InGaZnO4 (amorphous, low density, 4.75 g/cm³), Ga atom (bonded to 4 O; 2.72 Å from the defect) at an O vacancy holding one H (charge -1; as H on metal; the missing O was bonded to 2 In and 1 Zn; nearest metals In at 2.1 Å, In at 2.1 Å, Zn at 2.2 Å, Zn at 2.7 Å and Zn at 3.6 Å); DFT (r2SCAN) (remark: not checked against measurements; a learned potential made the glass; metals trap two of the electrons, and in HSE06 such forms are almost never as stable as charge +1; without the cell's charged background, about 0.2 eV higher per unit of positive charge; with the core hole its sign may differ); initial-state chemical shift of the Ga 1s binding energy from its mean in the defect-free film 0.13 eV; initial-state Ga 1s core-level shift (CLS) from the same atom's binding energy in the pristine structure -0.30 eV